First-principles data

| compound | case | functional | remark | thermochemical threshold at 0 K [eV] |
|---|---|---|---|---|
| gas-phase dissociative ionization e⁻ + Te(vinyl) → Te⁺ + C2H3 + 2 e⁻ | - | CCSD(T)//ωB97X-D3(BJ) | not checked against measurements | 11.45 |
| gas-phase dissociative ionization e⁻ + SiH2(OEt)2 → SiH2(OEt) + OEt⁺ (rearranged) + 2 e⁻ | - | B2GP-PLYP-D3(BJ)//ωB97X-D3(BJ) | not checked against measurements | 11.29 |
| dissociative electron ionisation of an isolated SnH2I molecule into SnHI⁺, atomic hydrogen and 2 outgoing electrons | - | ωB97M-V//ωB97X-D3(BJ) | not checked against measurements | 10.33 |
| gas-phase dissociative electron attachment e⁻ + IrCp(CO)(PH3) → Ir(CO)(PH3) + Cp⁻ | - | r²SCAN-D4//ωB97X-D3(BJ) | not checked against measurements | 2.14 |
| gas-phase dissociative electron attachment e⁻ + Ta(NEtMe) → Ta + NEtMe⁻ | - | PBE0-D3(BJ)//ωB97X-D3(BJ) | not checked against measurements; an atom's spin-orbit lowering may be too small | 3.04 |
| gas-phase dissociative electron attachment e⁻ + AlMeF2 → AlF2 + CH3⁻ | - | CCSD(T)//ωB97X-D3(BJ) | not checked against measurements | 3.57 |
| the gas-phase dissociative ionization e⁻ + Ru(CO)4(NCMe) → Ru(CO)4 + MeCN⁺ + 2 e⁻ | NCMe: acetonitrile | ωB97M-V//ωB97X-D3(BJ) | not checked against measurements | 12.69 |
| gas-phase dissociative electron attachment e⁻ + GaF3(py) → GaF2(py)⁻ (as loosely held pieces) + F | py: pyridine | ωB97M-V//ωB97X-D3(BJ) | not checked against measurements | 3.32 |
| gas-phase dissociative electron attachment e⁻ + ZrCl4(SMe2) → ZrCl3(SMe2)⁻ + Cl | - | ωB97M-V//ωB97X-D3(BJ) | not checked against measurements; a ground state's spin is unsure | 3.74 |
| gas-phase ion-pair formation e⁻ + GaCl(NEtMe) → GaCl⁻ + NEtMe⁺ (rearranged) + e⁻ | - | ωB97M-V//ωB97X-D3(BJ) | not checked against measurements | 5.76 |
| the gas-phase dissociative electron attachment e⁻ + RuOBr2 → RuOBr + Br⁻ | - | PBE0-D3(BJ)//ωB97X-D3(BJ) | not checked against measurements; a ground state's spin is unsure | -0.30 |
| the gas-phase dissociative ionization e⁻ + GaHMeCl → GaMeCl⁺ + H + 2 e⁻ | - | CCSD(T)//ωB97X-D3(BJ) | not checked against measurements | 10.35 |
| the gas-phase dissociative ionization e⁻ + AlCl(OSiH3) → Al(OSiH3)⁺ + Cl + 2 e⁻ | - | B2GP-PLYP-D3(BJ)//ωB97X-D3(BJ) | not checked against measurements | 11.75 |
| gas-phase dissociative ionization e⁻ + PhCOOH → C7H5O (SMILES O=[C]c1ccccc1) + OH⁺ + 2 e⁻ | parent molecule: benzoic acid | ωB97M-V//ωB97X-D3(BJ) | - | 17.66 |
| gas-phase ion-pair dissociation e⁻ + BCl2Br → BCl2⁺ + Br⁻ + e⁻ | - | B2GP-PLYP-D3(BJ)//ωB97X-D3(BJ) | not checked against measurements | 8.28 |
| the gas-phase dissociative ionization e⁻ + HfCpMe3 → HfCpMe2⁺ + CH3 + 2 e⁻ | - | r²SCAN-D4//ωB97X-D3(BJ) | not checked against measurements | 9.13 |